First-principles data

When WMo2C3 [P-6m2] is calculated with LDA, the stiffness matrix element C33 is 953.8 GPa and the stiffness matrix element C44 is 298.4 GPa.